Simulation summary

Compound  Case  Functional  Result
first transition state in the aqueous cleavage of the Ge-Ge bond of Ge(OGeH3)2(GeH3)-GeH3 (a cluster model of germanium under its native oxide) by water  3 further explicit waters, in pure water, associative path; at this point: Ge-O forms and 2 H transfers  B3LYP-D4/C-PCM  Ge-Ge distance (bond to the leaving group) 2.460 Å; magnitude of the imaginary frequency 811 cm-1; Ge-O distance (forming bond) 2.057 Å; angle between the forming bond and the bond to the leaving group 86 degrees
second intermediate in the aqueous cleavage of the Ge-Ge bond of Ge(OH)3-GeH3 (a cluster model of germanium) by NH2O⁻  3 further explicit waters, etchant at 1 mol/L, associative path; at this point: with the bond broken and a new group on the center  B3LYP-D4/C-PCM  Ge-Ge distance (bond to the leaving group) 4.136 Å